compound & system & theory & remark & local s spin magnetization inside the PAW sphere [electrons] & p-projected spin density integrated over the atomic PAW sphere [electrons] \\
\hline
amorphous InGaZnO4 of low density (4.75 g/cm³) & O atom (neighbours Zn at 1.83 Å (which has 3 O), In at 2.16 Å (5 O), In at 2.21 Å (5 O); 3.89 Å from the defect) at an O vacancy (charge +1; the missing O was bonded to 3 In and 1 Ga; nearest metals In at 2.3 Å, Ga at 2.3 Å, In at 2.4 Å, In at 2.5 Å and In at 3.6 Å) & LAK on r2SCAN geometries & a learned potential made the glass; this form is never the stable one in HSE06 & 0.004 & 0.070 \\
non-crystalline Ga-Zn oxide of metal composition Ga:Zn = 1:5 & O atom (neighbours Zn at 1.89 Å (which has 3 O), Zn at 1.99 Å (3 O), Zn at 1.99 Å (4 O), Zn at 2.05 Å (4 O); 2.97 Å from the defect) at an O vacancy (charge +1; the missing O was bonded to 5 Zn; nearest metals Zn at 2.2 Å, Zn at 2.2 Å, Zn at 2.3 Å, Zn at 2.4 Å and Zn at 2.7 Å) & r²SCAN & a learned potential made the glass; it may ionize in a larger cell; this form is never the stable one in HSE06 & 0.008 & 0.045 \\